Simulation summary

r2SCAN+rVV10 run on cubic hafnium oxide (110) with a sillenite Bi12GeO20(110) overlayer finished: work per unit area to separate the interface into two free surfaces = 1.66 J m-2, closest atomic contact across the interface = 2.06 Å, interface dipole Δ = 0.29 eV
r2SCAN+rVV10 run on orthorhombic calcium titanate (010) with a tetragonal Ba4Sb2O(001) overlayer finished: work per unit area to separate the interface into two free surfaces = 0.89 J m-2, closest atomic contact across the interface = 2.63 Å, interface dipole Δ = -0.54 eV
r2SCAN+rVV10 run on Fd-3m ZrW2(100) on Fd-3m Si(100) finished: closest atomic contact across the interface = 2.48 Å, interface dipole Δ = -0.29 eV
r2SCAN+rVV10 run on matlockite-type lead fluorobromide (001) with an orthorhombic strontium hafnate (010) overlayer finished: work per unit area to separate the interface into two free surfaces = 0.52 J m-2, closest atomic contact across the interface = 2.96 Å, interface dipole Δ = 0.68 eV